Within DFT-r2SCAN, Zn substituting for Te in TeO3 [R-3c] (1 in 8) is found to have an a of 4.950 angstrom, a length of lattice vector c of 13.14 angstrom, an average bond length at the dopant site (6 nearest neighbors) of 2.023 angstrom and an atomic volume change ΔΩ/Ω_0 of 0.720 %.
A neutral Ga vacancy (site 4 of 6) in Ga6P3AsSb2 [P3m1] (36-atom cell) was studied in DFT-r2SCAN, where its avg. 1NN radial relaxation around the defect (+ outward, − inward) equals 0.006 angstrom and its maximum host-atom displacement equals 0.197 angstrom.